Calculated properties

Q: What does CCSD(T)//ωB97X-D3(BJ) give for gaseous AlH2Me (name: dihydrido(methyl)aluminium) (remark: not checked against measurements)?
A: The adiabatic electron affinity (EA_a) is 0.18 eV and the vertical detachment energy of the anion is 0.81 eV.

Q: What does r2SCAN give for interstitial H at the (011) twin boundary in C54 TiSi2 (3.53 solute atoms per nm², with a the shortest axis and c the longest)?
A: The shortest hydrogen-titanium distance is 1.83 angstrom, the shortest hydrogen-silicon distance is 1.92 angstrom, the Q_Bader of solute H is -0.52 e and the expansion normal to the boundary relative to the clean boundary is 0.01 angstrom.

Task: estimate the r2SCAN+rVV10 result for one Na atom on free-standing monolayer 1H-MoSe2 with one Se vacancy in the upper face (where it lands from above) (remark: this method missed its lab check).
Answer: z (mid-plane of the sheet = 0) 2.74 angstrom

Q: What does scalar-relativistic CCSD(T) give for an isolated pair of neutral Ca and In atoms (lowest electronic state found, relative to the separate atoms) (remark: not checked against measurements)?
A: The interatomic potential energy U(r) at r = 1.3 Å is 50.59 eV, the interatomic potential energy U(r) at r = 1.4 Å is 35.51 eV, the interatomic potential energy U(r) at r = 1.5 Å is 25.14 eV, the interatomic potential energy U(r) at r = 1.6 Å is 17.95 eV, the interatomic potential energy U(r) at r = 1.8 Å is 9.387 eV and the interatomic potential energy U(r) at r = 2 Å is 4.953 eV.

Q: What does transition-state theory on optB88-vdW//r2SCAN+rVV10 give for the reaction O-H* + Mo(NtBu)2(NMe2)2 → O-Mo(NtBu)2(NMe2)* + HNMe2 (Mo(NtBu)2(NMe2)2 = bis(tert-butylimido)bis(dimethylamido)molybdenum) on model native oxide of Mo: a-MoO₃, 4.1 OH nm⁻² (1.46 nm² cell, gas at 10 Pa) (remark: not checked against measurements; an upper limit; one patch of a glass that a learned potential made)?
A: The Arrhenius activation energy for desorption of the gaseous product at 250 °C is 0.63 eV and the log10 k_des (k_des in s⁻¹) for the gaseous product at 250 °C is 11.2.

Task: estimate the HSE06 result for monoclinic (P21/c) Hf0.75Zr0.25O2 (stress-free, one quasi-random Hf24Zr8O64 cell).
Answer: shortest pseudocubic lattice parameter 5.133 angstrom, b_pc (a_pc ≤ b_pc ≤ c_pc) 5.180 angstrom and long-axis lattice parameter of the pseudocubic cell 5.307 angstrom

Task: estimate the scalar-relativistic r2SCAN result for the Cr–Br pair (neutral atoms, isolated) (lowest electronic state found, classical scattering by the repulsive part of the potential, by centre-of-mass energy) (remark: not checked against measurements).
Answer: transport cross section at 100 eV 3.93 Å², transport cross section at 300 eV 2.40 Å², transport cross section at 1000 eV 1.24 Å² and transport cross section at 3000 eV 0.613 Å²

Task: estimate the rev-vdW-DF2 result for one K atom on free-standing monolayer 1H-TaS2 with two S vacancies, one in each face and as close as they can be (where it lands, in a periodic sheet of 46 atoms).
Answer: work function on the adatom side of the sheet 4.80 eV